Computed values

HSE06 run on Tl2GeO3 (No. 9) finished: calculated E_gap = 3.17 eV
HSE06 run on RhTaO4 (No. 30) finished: calculated E_gap = 2.63 eV